Computed values

1. the reaction Al(acac)(CH3)* → Al(acac)* + CH3* on Co(0001), acac: acetylacetonate: optB88-vdW//rev-vdW-DF2 (remark: this method puts whole depositions too far uphill) reaction energy (each species adsorbed separately) 0.05 eV
2. bare TiN(100), In atom (bonded to 3 C, and to N of the surface) of intact adsorbed InMe3, coverage 0.86 per nm²: RPBE ΔSCF on r2SCAN+rVV10 geometries (remark: not checked against measurements; the hole is probably overscreened in this small cell) core-level In 3d5/2 binding-energy shift (relative to In bonded to 3 C in gaseous InMe3, after adding the adsorbate-free surface's work function) -2.86 eV